Simulation summary

* mercury zinc cadmium telluride (HgZn₂CdTe₄) (space group No. 6): WC (remark: doubtful: it includes the strain energy of another functional's geometry) formation energy referenced to the Pmm2 phases of HgZn₃Te₄ and HgCd₃Te₄ 3.406 meV atom⁻¹